DFT results

formula; space group; case; functional; computed lowest direct bandgap [eV]
In2GaAlO6; P-6m2, #187; +1% (0001) biaxial strain; GW (G0W0@PBE); 3.239